Calculated properties

Zr₅RuCu₄ (P4/mmm)
functional: r2SCAN
real part of the dielectric function at 633 nm: -1.8
imaginary part of the dielectric function at 633 nm: 17

Pd₅Sb₂Se₂ (C2/m)
functional: r2SCAN
real part of the dielectric function at 633 nm: -9.8
imaginary part of the dielectric function at 633 nm: 18

TiV₅Mo₂ (I4/mmm)
functional: r2SCAN
real part of the dielectric function at 633 nm: -0.70
imaginary part of the dielectric function at 633 nm: 23

Pt5In3 (Cmmm)
functional: r2SCAN
real part of the dielectric function at 633 nm: 0.76
imaginary part of the dielectric function at 633 nm: 26